[DFT-r2SCAN] TiV2 (P63/mmc), (10-10) surface, 8.7 Å film: work function = 4.00 eV
[DFT-r2SCAN] BaLaTi2O5 (P4/mmm), K-on-Ba substitution (KBa), 1 out of 4: density of electronic states g(E) within roughly 0.4 eV on either side of the Fermi level = 0.355 states/eV per atom
[r²SCAN+rVV10] WMoSTe3 (P3m1): lattice parameter along the a axis = 3.442 Å, lattice constant c = 27.60 Å
[WC] Rh2InSn(100) slab (I4/mmm), slab thickness = 4.4 Å: work function = 4.39 eV
[DFT-r2SCAN] Sc5C (R-3m): density of electronic states g(E) within roughly 0.2 eV on either side of the Fermi level = 1.380 states/eV per atom
[DFT-r2SCAN] YPt9Ga2 (P4/mmm), neutral Ga vacancy (VGa), 24 atoms/cell: average outward displacement of the defect's nearest neighbors = -0.027 Å, largest host-atom relaxation distance = 0.101 Å
[DFT-PBEsol] TaNb2 (Cmmm), neutral Ta on the Nb site (TaNb) (next to 4 Nb and 4 Ta), supercell of 24 atoms, under tantalum-rich conditions: energy of formation = -0.02 eV
[AM05] Cd4HgS4Se(010) slab (Cm), slab thickness = 6.2 Å: conduction band minimum below the vacuum level = 3.91 eV
[MACE-MPA-0 (machine-learned potential)] Hf2Ta2NbC5 (I4/mmm), neutral Ta vacancy (VTa), relative to the pure elements, supercell of 50 atoms: energy of formation = 4.91 eV
[r²SCAN-L] Mn3Si (Fm-3m): density of electronic states g(E) within roughly 0.4 eV on either side of the Fermi level = 0.803 states/eV per atom, spin polarization ratio near the Fermi energy = -14.55 %, largest single-site spin moment (m_max) = 1.599 μ_B [measured: ordered moment = 0.2 μB (Heusler type, for Mn, Mn II site, approximate)]
[DFT-HSE06] Li2SrAg2P2 (R-3m), Sn substituting for P, 1 in 8: density of electronic states g(E) within roughly 0.4 eV on either side of the Fermi level = 0.101 states/eV per atom
[DFT-PBEsol] Ag2Ga2S3O (C2): E_form = -0.67 eV/atom
[DFT (LDA)] Y3Sc2(001) slab (C2/c), slab thickness = 12.4 Å (remark: doubtful: it includes the strain energy of another functional's geometry): surface energy per unit area = 1.34 J m⁻²
[DFT-r2SCAN] Nb4NiInC2 (P-6m2), neutral Nb self-interstitial (Nb_i), 32 atoms/cell: density of electronic states g(E) within roughly 0.4 eV on either side of the Fermi level = 0.508 states/eV per atom
[DFT-HSE06] Rh2ZnGe (Fm-3m), (110) surface, 10.6 Å film: density of electronic states g(E) within roughly 0.2 eV on either side of the Fermi level = 0.254 states/eV per atom
[DFT-PBEsol] Pt2Ni12Ge7 (P-6): density of electronic states g(E) within roughly 0.4 eV on either side of the Fermi level = 0.534 states/eV per atom
[PBEsol0] BeCdSn2As4 (C2): theoretical energy band gap = 1.29 eV
[DFT (LDA)] BaZrO3 (I4/mcm), Pt-on-Zr substitution (PtZr), 1 out of 8 (remark: doubtful: it includes the strain energy of another functional's geometry): energy of substitution = 8.73 eV
[RS-DDH] Ba2YInAg2S2Se4 (C2/m): theoretical energy band gap = 1.45 eV
[DFT-r2SCAN] Cr (Pm-3n), (001) surface, 12.9 Å film: average nearest-neighbor distance = 2.303 Å, film thickness (nucleus to nucleus) = 11.14 Å
[DFT-PBEsol] Mo3Co2NiSi3 (P3m1): E_form = -0.04 eV/atom
[DFT-HSE06] Ta4CN (C2/m): theoretical energy band gap = 0.00 eV
[DFT-r2SCAN] NdTlS2 (R-3m): magnetic moment = 0.75 μB per atom
[DFT-r2SCAN] Mg2Ge (P31m): density of electronic states g(E) within roughly 0.4 eV on either side of the Fermi level = 0.189 states/eV per atom
[DFT-PBEsol] InCu3Ga4O8 (Pmm2), neutral Cu vacancy (VCu) (site 1 of 3), relative to the pure elements, supercell of 32 atoms: energy of formation = 1.03 eV
[DFT-r2SCAN] In4AlPAs4 (I-4m2): E_form = -0.43 eV/atom
[DFT-PBEsol] MoBiO4(010) slab (Pnc2), slab thickness = 8.1 Å (remark: doubtful): surface energy per unit area = 0.27 J m⁻²
[DFT-HSE06] M-YTaO4 (C2/c), C-on-O substitution (CO) (3-fold site), x_C = 12.5%: lattice parameter along the a axis = 7.223 Å, lattice parameter b = 11.18 Å, lattice constant c = 5.118 Å, mean dopant–nearest-neighbour distance = 2.115 Å, lattice volume change on a per-atom basis = 3.244 %
[DFT-r2SCAN] γ′-TaCo3: density of electronic states g(E) within roughly 0.4 eV on either side of the Fermi level = 0.934 states/eV per atom
[DFT-PBEsol] Nb2MnSi2 (P4/mbm) (remark: not the ground state): magnetic moment = 0.46 μB per atom
[DFT-HSE06] BaV2MoO8 (C2/m) (remark: doubtful): largest single-site spin moment (m_max) = 1.458 μ_B
[DFT-PBEsol] VMnFeCo (F-43m), Ni-on-Mn substitution (Ni_Mn), 1 out of 8 (remark: doubtful): density of electronic states g(E) within roughly 0.4 eV on either side of the Fermi level = 0.806 states/eV per atom, spin polarization ratio near the Fermi energy = -24.29 %, total magnetic moment per cell = 35.24 μ_B, largest single-site spin moment (m_max) = 2.116 μ_B